Calculated properties

Task: estimate the PBEsol, with HSE06's band energies result for CaMgSn2O6 [R3] (carriers: electrons).
Answer: μ$_{n}$ from full matrix elements, maximum over axes 220 cm2/V·s, basal-plane electron mobility (tetragonal, trigonal or hexagonal crystal) 220 cm2/V·s, mobility of electrons along the unique axis c of a uniaxial crystal 160 cm2/V·s, weighted electron mobility μ(m*$_{DOS}$/m$_{e}$)^(3/2) 39 cm2/V·s, electron transport relaxation time τ$_{e}$ 39 fs and absolute value of the Seebeck coefficient S at n = 10¹⁸ cm⁻³ (n-type, same model) 310 uV/K

Task: estimate the PBEsol, with HSE06's band energies result for the cesium scandium oxide CsScO$_{2}$ [P6$_{3}$/mmc] (carriers: electrons).
Answer: μ$_{n}$ from full matrix elements, maximum over axes 88 cm2/V·s, basal-plane electron mobility (tetragonal, trigonal or hexagonal crystal) 88 cm2/V·s, mobility of electrons along the unique axis c of a uniaxial crystal 39 cm2/V·s, weighted electron mobility μ(m*$_{DOS}$/m$_{e}$)^(3/2) 90 cm2/V·s, electron transport relaxation time τ$_{e}$ 18 fs and absolute value of the Seebeck coefficient S at n = 10¹⁸ cm⁻³ (n-type, same model) 450 uV/K

Q: What does PBEsol, with HSE06's band energies give for the lithium radium fluoride LiRaF$_{3}$ [Pm$\bar{3}$m] (carriers: electrons)?
A: The μ$_{n}$ from full matrix elements, maximum over axes is 22 cm2/V·s, the weighted electron mobility μ(m*$_{DOS}$/m$_{e}$)^(3/2) is 18 cm2/V·s, the electron transport relaxation time τ$_{e}$ is 7 fs, the fraction of the electron resistivity due to acoustic-phonon scattering is 5 % and the n-type density-of-states effective mass from HSE06 bands is 0.88 mₑ.

Q: What does PBEsol, with HSE06's band energies give for the sodium lithium oxide NaLiO$_{2}$ [P6$_{3}$/mmc] (carriers: electrons)?
A: The μ$_{n}$ from full matrix elements, maximum over axes is 66 cm2/V·s, the basal-plane electron mobility (tetragonal, trigonal or hexagonal crystal) is 37 cm2/V·s, the mobility of electrons along the unique axis c of a uniaxial crystal is 66 cm2/V·s, the weighted electron mobility μ(m*$_{DOS}$/m$_{e}$)^(3/2) is 24 cm2/V·s, the electron transport relaxation time τ$_{e}$ is 16 fs and the fraction of the electron resistivity due to acoustic-phonon scattering is 0.0 %.

Task: estimate the PBEsol, with HSE06's band energies result for the zinc oxide ZnO (carriers: electrons).
Answer: μ$_{n}$ from full matrix elements, maximum over axes 370 cm2/V·s, basal-plane electron mobility (tetragonal, trigonal or hexagonal crystal) 370 cm2/V·s, weighted electron mobility μ(m*$_{DOS}$/m$_{e}$)^(3/2) 43 cm2/V·s, electron transport relaxation time τ$_{e}$ 51 fs, absolute value of the Seebeck coefficient S at n = 10¹⁸ cm⁻³ (n-type, same model) 280 uV/K and share of electron resistivity from LA and TA phonon scattering (nearest 5%) 25 %

Q: What does PBEsol, with HSE06's band energies give for hexagonal La2O3 [P-3m1] (carriers: both)?
A: The μ$_{n}$ from full matrix elements, maximum over axes is 15 cm2/V·s, the basal-plane electron mobility (tetragonal, trigonal or hexagonal crystal) is 13 cm2/V·s, the mobility of electrons along the unique axis c of a uniaxial crystal is 15 cm2/V·s, the weighted electron mobility μ(m*$_{DOS}$/m$_{e}$)^(3/2) is 37 cm2/V·s, the electron transport relaxation time τ$_{e}$ is 10 fs and the absolute value of the Seebeck coefficient S at n = 10¹⁸ cm⁻³ (n-type, same model) is 530 uV/K.

Q: What does PBEsol, with HSE06's band energies give for PbBiTeI3 [P3m1] (carriers: electrons)?
A: The μ$_{n}$ from full matrix elements, maximum over axes is 130 cm2/V·s, the electron mobility perpendicular to the c axis is 130 cm2/V·s, the mobility of electrons along the unique axis c of a uniaxial crystal is 9 cm2/V·s, the weighted electron mobility μ(m*$_{DOS}$/m$_{e}$)^(3/2) is 47 cm2/V·s, the electron transport relaxation time τ$_{e}$ is 22 fs and the absolute value of the Seebeck coefficient S at n = 10¹⁸ cm⁻³ (n-type, same model) is 430 uV/K.

Task: estimate the PBEsol, with HSE06's band energies result for BeNH [P4/nmm] (carriers: electrons).
Answer: μ$_{n}$ from full matrix elements, maximum over axes 760 cm2/V·s, basal-plane electron mobility (tetragonal, trigonal or hexagonal crystal) 760 cm2/V·s, mobility of electrons along the unique axis c of a uniaxial crystal 290 cm2/V·s, weighted electron mobility μ(m*$_{DOS}$/m$_{e}$)^(3/2) 220 cm2/V·s, electron transport relaxation time τ$_{e}$ 170 fs and absolute value of the Seebeck coefficient S at n = 10¹⁸ cm⁻³ (n-type, same model) 360 uV/K